First-principles data

ωB97M-V//ωB97X-D3(BJ) run on reaction of BBrI2 with HI to form BI3 and HBr in the gas phase (remark: this method missed its lab check on activation energies) finished: activation enthalpy at 298 K (from separated reactants, singlet path) = 93.3 kJ/mol
CCSD(T)//ωB97X-D3(BJ) run on O + Zn(C2H5)2 → OH + Zn(C2H4)(C2H5) (abstraction, gas phase) (remark: the same calculation in ωB97M-V missed its lab check on activation energies; the saddle lies below the separated products; its basis overbinds saddles with such heavy atoms, so the barrier is probably too low) finished: activation enthalpy at 298 K (from separated reactants, triplet path) = -91.0 kJ/mol
PBE0-D3(BJ)//ωB97X-D3(BJ) run on vapor-phase ligand metathesis of RuCl4 with GeH4 giving RuHCl3 and GeH3Cl (remark: not checked against measurements; a ground state's spin is unsure; spin-contaminated) finished: activation enthalpy at 298 K (from separated reactants, singlet path) = 47.1 kJ/mol
r2SCAN-D4//ωB97X-D3(BJ) run on the gas-phase protolysis Al(CH3CH(CH3)O)(CH3)2 + N2H4 → Al(CH3CH(CH3)O)(NH2NH)(CH3) + CH4 (remark: the same calculation in ωB97M-V missed its lab check on activation energies) finished: activation enthalpy at 298 K (from separated reactants, singlet path) = -0.1 kJ/mol
r2SCAN-D4//ωB97X-D3(BJ) run on vapor-phase ligand metathesis of GeH3Cl with SiH4 giving GeH4 and SiH3Cl (remark: not checked against measurements) finished: activation enthalpy at 298 K (from separated reactants, singlet path) = 171.7 kJ/mol
PBE0-D3(BJ)//ωB97X-D3(BJ) run on vapor-phase conversion of SiH3N(CH3)2 and NH2 into SiH3N(CH2)(CH3) and NH3 by an abstraction mechanism (remark: the same calculation in ωB97M-V missed its lab check on activation energies) finished: activation enthalpy at 298 K (from separated reactants, doublet path) = -2.7 kJ/mol
r2SCAN-D4//ωB97X-D3(BJ) run on the gas-phase protolysis WOF4 + HN(CH3)2 → WO(N(CH3)2)F3 + HF (remark: the same calculation in ωB97M-V missed its lab check on activation energies; the saddle lies below the separated products) finished: activation enthalpy at 298 K (from separated reactants, singlet path) = 20.8 kJ/mol
PBE0-D3(BJ)//ωB97X-D3(BJ) run on reaction of SiHCl2OCH3 with CH3OH to form SiCl2(OCH3)2 and H2 in the gas phase (remark: the same calculation in ωB97M-V missed its lab check on activation energies) finished: activation enthalpy at 298 K (from separated reactants, singlet path) = 107.1 kJ/mol
PW6B95-D3(BJ)//ωB97X-D3(BJ) run on gas-phase reaction MoH2Cp2 + SiF(OH)(OSiH3)2 → MoH(OSiF(OSiH3)2)Cp2 + H2, second reactant: a molecular model of a silanol beside a fluoride; surface modeled: silica (remark: not checked against measurements) finished: activation enthalpy at 298 K (from separated reactants, singlet path) = 132.8 kJ/mol
ωB97M-V//ωB97X-D3(BJ) run on gas-phase protolysis SiH(N(CH3)2)3 + HCl → SiCl(N(CH3)2)3 + H2 (remark: this method missed its lab check on activation energies) finished: activation enthalpy at 298 K (from separated reactants, singlet path) = 107.8 kJ/mol
r2SCAN-D4//ωB97X-D3(BJ) run on the gas-phase oxidative addition CoH(PF3)3 + Si2H6 → CoH(SiH3)2(PF3)3 (remark: the same calculation in ωB97M-V missed its lab check on activation energies) finished: activation enthalpy at 298 K (from separated reactants, singlet path) = -36.2 kJ/mol
PBE0-D3(BJ)//ωB97X-D3(BJ) run on the gas-phase insertion RhH(CO)4 + SiCl2 → Rh(SiHCl2)(CO)4 (remark: the same calculation in ωB97M-V missed its lab check on activation energies) finished: activation enthalpy at 298 K (from separated reactants, singlet path) = 36.2 kJ/mol
CCSD(T)//ωB97X-D3(BJ) run on vapor-phase ligand metathesis of SnCl4 with SiH(CH3)3 giving SnHCl3 and SiCl(CH3)3 (remark: not checked against measurements; its basis overbinds saddles with such heavy atoms, so the barrier is probably too low) finished: activation enthalpy at 298 K (from separated reactants, singlet path) = 114.9 kJ/mol
CCSD(T)//ωB97X-D3(BJ) run on reaction of BBr2OCH3 with CH3OH to form BBr(OCH3)2 and HBr in the gas phase (remark: the same calculation in ωB97M-V missed its lab check on activation energies; its basis overbinds saddles with such heavy atoms, so the barrier is probably too low) finished: activation enthalpy at 298 K (from separated reactants, singlet path) = 5.5 kJ/mol
PBE0-D3(BJ)//ωB97X-D3(BJ) run on reaction of GeH4 with (CH3)3CNH2 to form GeH3NHC(CH3)3 and H2 in the gas phase (remark: the same calculation in ωB97M-V missed its lab check on activation energies) finished: activation enthalpy at 298 K (from separated reactants, singlet path) = 180.1 kJ/mol
ωB97M-V//ωB97X-D3(BJ) run on reaction of Al(CH3)2Cl with H2O2 to form Al(CH3)(OOH)Cl and CH4 in the gas phase (remark: this method missed its lab check on activation energies) finished: activation enthalpy at 298 K (from separated reactants, singlet path) = -3.7 kJ/mol
PW6B95-D3(BJ)//ωB97X-D3(BJ) run on vapor-phase ligand metathesis of SiH2I2 with Al(C2H5)3 giving SiH2ICH2CH3 and Al(C2H5)2I (remark: not checked against measurements) finished: activation enthalpy at 298 K (from separated reactants, singlet path) = 32.4 kJ/mol
r2SCAN-D4//ωB97X-D3(BJ) run on reaction of InCl3 with PH3 to form In(PH2)Cl2 and HCl in the gas phase (remark: the same calculation in ωB97M-V missed its lab check on activation energies; the saddle lies below the separated products) finished: activation enthalpy at 298 K (from separated reactants, singlet path) = 33.6 kJ/mol
PW6B95-D3(BJ)//ωB97X-D3(BJ) run on the gas-phase protolysis Al(C2H5)2(OH) + H2O → Al(C2H5)(OH)2 + C2H6 (remark: the same calculation in ωB97M-V missed its lab check on activation energies) finished: activation enthalpy at 298 K (from separated reactants, singlet path) = -11.6 kJ/mol
PBE0-D3(BJ)//ωB97X-D3(BJ) run on gas-phase reaction MoCp2 + SiH3NHSiH3 → MoH(N(SiH3)2)Cp2, second reactant: a molecular model of an imide bridge; surface modeled: silicon nitride (remark: not checked against measurements) finished: activation enthalpy at 298 K (from separated reactants, singlet path) = 37.2 kJ/mol
CCSD(T)//ωB97X-D3(BJ) run on the gas-phase oxidative addition IrCp + H2O → IrHCp(OH) (remark: the same calculation in ωB97M-V missed its lab check on activation energies; strong spin-orbit coupling is left out; its basis overbinds saddles with such heavy atoms, so the barrier is probably too low) finished: activation enthalpy at 298 K (from separated reactants, triplet path) = -40.3 kJ/mol
ωB97M-V//ωB97X-D3(BJ) run on protolytic ligand exchange Ti(N(CH3)2)4 + H2O2 → Ti(N(CH3)2)3(OOH) + HN(CH3)2 in the gas phase (remark: this method missed its lab check on activation energies; part of the path wasn't followed, so the barrier may be higher) finished: activation enthalpy at 298 K (from separated reactants, singlet path) = -24.8 kJ/mol
PW6B95-D3(BJ)//ωB97X-D3(BJ) run on gas-phase abstraction Ru(Me-amd)2(CO)2 + CH3 → Ru(CH3NC(CH3)NCH2)(Me-amd)(CO)2 + CH4, Me-amd: N,N'-dimethylacetamidinate (remark: the same calculation in ωB97M-V missed its lab check on activation energies) finished: activation enthalpy at 298 K (from separated reactants, doublet path) = 16.4 kJ/mol
ωB97M-V//ωB97X-D3(BJ) run on gas-phase oxidative addition WCp2 + PH3 → WH(PH2)Cp2 (remark: this method missed its lab check on activation energies; strong spin-orbit coupling is left out) finished: activation enthalpy at 298 K (from separated reactants, triplet path) = 109.4 kJ/mol